LDA on r²SCAN+rVV10 geometries gives the short-circuited TiN(111)/Pca2_1-Hf0.5Zr0.5O2(001)/TiN(111) heterostructure with each electrode terminated by its Ti plane (8 cation planes thick, ordered alloy, rock-salt TiN strained to fit the film, abrupt single-domain model, polarization counted from cubic fluorite, with 1 O removed for each outermost cation at its top interface, polarized away from the top interface) (remark: the same calculation in HSE06 missed its lab check; the film became distorted at an interface) an electron barrier (interface that the polarization points toward) of 0.33 eV.